Simulation summary

When a-In-Ga-Zn-O with an In:Ga:Zn atomic ratio of 1:4:1 is calculated with r²SCAN (remark: a learned potential made the glass), the average Bader charge of In is 1.97 e, the average Bader charge of Ga is 1.96 e, the average Bader charge of Zn is 1.33 e and the average Bader charge of O is -1.31 e.

We ran r2SCAN+rVV10 on polar orthorhombic (Pca21) HfO2 with In on 3.12% of the cation sites and Nb on 3.12% of the cation sites (stress-free, one quasi-random Hf30InNbO64 cell) and found that its average Bader charge of In is 2.04 e, its average Bader charge of Hf is 2.73 e, its average Bader charge of Nb is 2.88 e and its average Bader charge of O is -1.36 e.

We ran r²SCAN on amorphous InGaZnO4 (remark: a learned potential made the glass) and found that its average Bader charge of In is 1.94 e, its average Bader charge of Ga is 1.94 e, its average Bader charge of Zn is 1.32 e and its average Bader charge of O is -1.30 e.

When amorphous In-W-O (In:W = 5:1) is calculated with r²SCAN (remark: a learned potential made the glass; not checked against measurements), the average Bader charge of In is 1.96 e, the average Bader charge of W is 3.07 e and the average Bader charge of O is -1.22 e.